Simulation summary

DFT (r2SCAN) predicts that CaMg(BO₃)F (Pnma) has a magnetization M of 0.00 μB per atom.
r2SCAN+rVV10 gives AlSnTaO₆ (P2₁2₁2) a volumetric mass density of 7.36 g cm⁻³, an energy relative to competing phases of 8 meV/atom and an E_coh of 6.45 eV per atom.
DFT (r2SCAN) predicts that VCu₂Au (P4/nmm) has a cell volume per atom of 13.6 Å³ per atom.
DFT (r2SCAN) gives Y₂NiBC₂ (P4/nmm) a cell volume per atom of 13.6 Å³ per atom.
DFT (PBEsol) predicts that the (010) surface of Co3Si (Cmcm) has a work function Φ of 4.84 eV.
DFT (r2SCAN) gives CdBeO₂ (P4₁2₁2) a calculated band gap of 1.91 eV.
DFT (r2SCAN) predicts that Sr3NiZn2Sb4 (P-1) has a volumetric mass density of 5.75 g cm⁻³, an energy relative to competing phases of 89 meV/atom, an E_coh of 3.06 eV per atom and a DOS at the Fermi level of 0.20 per eV per atom.
r2SCAN+rVV10 gives AgZnBSe₃ (C222₁) a magnetization M of 0.00 μB per atom.
DFT (r2SCAN) gives CdZn₃O₄ (I-42m) a G of 32 GPa and a modulus of elasticity in tension of 90 GPa.
DFT (r2SCAN) gives YAuF₆ (P4₂/m) a volumetric mass density of 4.05 g cm⁻³, an energy relative to competing phases of 57 meV/atom and an E_coh of 4.38 eV per atom.
DFT (r2SCAN) predicts that the (0001) face of TiTa₂Co₉ (P-3m1) has a γ_surf of 2.52 J m⁻².
r2SCAN+U predicts that Sr₅Fe₃F₁₉ (Cc) (remark: the magnetic order is undecided) has a maximum on-site magnetic moment of 4.09 μB, a saturation magnetisation μ_0M_s of 0.00 T and an energetic preference for ferromagnetism over the lowest-lying alternative ordering of -8 meV per magnetic atom.
DFT (r2SCAN) gives the (110) face of Mo₃Mn (P4/nmm) a γ_surf of 2.62 J m⁻².
DFT (r2SCAN) predicts that ScZrO3 (R32) has a formation energy from the elements of -3.47 eV per atom.
DFT (r2SCAN) gives the (01-11) face of NaAgF₂ (P3m1) (remark: may be polar) a γ_surf of 0.38 J m⁻².
hybrid DFT (HSE06) predicts that BaCuCl₄ (Cmc2₁) has a calculated Eg (direct) of 2.46 eV.
DFT (r2SCAN) gives Li₂B₃O₄N (Cmc2₁) a formation energy from the elements of -2.24 eV per atom.
DFT (r2SCAN) gives Hf₃GeO₈ (I-42m) a compression modulus of 229 GPa.
DFT (r2SCAN) predicts that platinous oxide (PtO) (Pmmm) has a calculated band gap of 0.00 eV. In experiments on PtO (phase not stated), the band gap is 1.3 eV (anodic passive film on the metal).
r2SCAN+rVV10 gives YAgTa₂Te₆ (P-1) (no spin) a volumetric mass density of 7.87 g cm⁻³, an E_coh of 4.55 eV per atom and a DOS at the Fermi level of 0.267 per eV per atom.
hybrid DFT (HSE06) predicts that MgHg₃Te₄ (P-43m) has a calculated band gap of 0.77 eV.
the learned potential PET-MAD, at its own relaxed structure and not DFT's predicts that YB (Pnma) has an equilibrium volume predicted by a machine-learned interatomic potential of 17.82 Å³ per atom, a MLIP formation energy (MLIP-relaxed structures) of -0.478 eV per atom and a ΔE_MLIP vs. competing phases (all phases MLIP-relaxed) of 30 meV/atom.
G0W0 from HSE06 gives Cu₂MnSnO₄ (P2/m) (start: HSE06) a G0W0 quasiparticle band gap with an HSE06 starting point of 2.43 eV, a minimum spin-conserving direct band gap (HSE06+G0W0) of 2.56 eV, an energy separation between spin-up and spin-down conduction band minima from one-shot GW on HSE06 of 0.00 eV and a VBM spin splitting (G0W0, HSE06 starting point) of 0.00 eV.
hybrid DFT (HSE06) gives CaY₂Po₄ (P2/m) a calculated band gap of 0.95 eV.
DFT (r2SCAN) gives ScAl₂N₃ (Cmc2₁) a formation energy from the elements of -1.70 eV per atom.
hybrid DFT (HSE06) predicts that Cs₄InSn₂Bi (C2/c) has a calculated band gap of 0.93 eV.
hybrid DFT (HSE06) gives In6Si2O7 (P-3) a calculated Eg (direct) of 1.00 eV and a calculated band gap including spin-orbit coupling of 0.79 eV.
DFT (r2SCAN) predicts that CaMo₃P (P-3m1) has a volumetric mass density of 6.26 g cm⁻³, an energy relative to competing phases of 104 meV/atom, an E_coh of 4.91 eV per atom and a DOS at the Fermi level of 0.28 per eV per atom.
r2SCAN+rVV10 gives LaRuSiO₅ (Pbam) a magnetization M of 0.00 μB per atom.
DFT (r2SCAN) predicts that LiFe₂Pd₃Al₆ (C2/m) has a formation energy from the elements of -0.58 eV per atom.
the RPA on the volume (on r2SCAN's orbitals) gives FeCoSi2 (P21) an equilibrium volume V0 within the random phase approximation (RPA) of 10.98 Å³ per atom.
DFT (r2SCAN) predicts that LiMnSe₂ (Fd-3m) has a formation energy from the elements of -1.01 eV per atom.